First-principles data

Q: What does r2SCAN+rVV10 give for Tl2PdBr5Cl in Cm?
A: The enthalpy of formation is -0.7 eV/atom.

Task: estimate the r2SCAN+rVV10 result for GdZn3P3 in P63/mmc.
Answer: calculated bandgap 0.4 eV

Q: What does r²SCAN give for NaCuFe2S4 in I-42m?
A: The maximum on-site magnetic moment is 3.41 Bohr magnetons, the magnetisation μ$_{0M}$ is 0.00 T and the energy by which FM order is favored over the best competing order is -448 meV per magnetic atom.

Q: What does PBEsol+DMFT at 600 K give for LiCoBO3 in P-1 (double counting: following, kelvin: 600)?
A: The magnetic-ion share of the DMFT DOS at the gap edge where that share is smaller (0 if gapless or if a wide band sets the gap) is 90 % and the site-averaged persistent magnetic moment μ_Co in DMFT is 2.9 Bohr magnetons.

Q: What does PBEsol, quasi-harmonic to first order give for Ga$_2$GeN$_4$Zn in I$\bar{4}$?
A: The α$_L$ (directional mean, 300 K, PBEsol) is 4.2 ppm/K, the mean linear CTE (300–1000 K, PBEsol) is 5.7 ppm/K, the mode-averaged Grüneisen parameter at 300 K calculated with the PBEsol functional is 0.87 and the α$_V$ B$_T$ (300 K, PBEsol) is 2.26 MPa/K.

Q: What does r2SCAN+D4 give for Mo2S3 in P21/m?
A: The enthalpy of formation is -0.8 eV/atom.
Experiment gives it a formation enthalpy of -387 kJ/mol (298 K).

Q: What does r²SCAN give for LaSeS in P21/c?
A: The magnetic moment is 0.0 μB per atom.

Task: estimate the PBE against the same mixture result for AlLiO$_8$S$_2$ in P$\bar{4}$ (compare: mixture).
Answer: E(compound) − E(competing-phase mixture) in DFT-PBE 21 meV atom⁻¹

Q: What does r²SCAN give for Be$_3$F$_9$KMg in P$\bar{6}$?
A: The calculated bandgap is 7.8 eV.

Task: estimate the r²SCAN result for Sc2Mn4SiP2 in Amm2.
Answer: maximum on-site magnetic moment 3.90 Bohr magnetons, magnetisation μ$_{0M}$ 0.42 T, Fermi-level spin polarization magnitude 3 % and energy by which FM order is favored over the best competing order -43 meV per magnetic atom

Task: estimate the PBE against the same structure result for AsCdCs in P6$_3$/mmc (compare: structure).
Answer: ΔE$_{PBE}$ relative to the trial's reported lower-energy structure 8 meV atom⁻¹

Task: estimate the r2SCAN+U result for Fe$_2$O$_3$ in P$\bar{1}$.
Answer: maximum on-site magnetic moment 3.99 Bohr magnetons and energy by which FM order is favored over the best competing order -194 meV per magnetic atom
Experiment gives Fe2O3 (α, corundum, R-3c) an ordered moment of 5 μB (for Fe).